Calculated properties

ordered WS1.5Se0.5 [#156]
functional: r2SCAN
remark: doubtful
density of states N(E) averaged over approximately E_F ± 0.2 eV: 0.330 states/eV per atom

Y2GeO5 [#15], biaxially strained by -2.4% in the (100) plane
functional: PBEsol
remark: doubtful
orientationally averaged effective hole mass (harmonic average): 2.799 m₀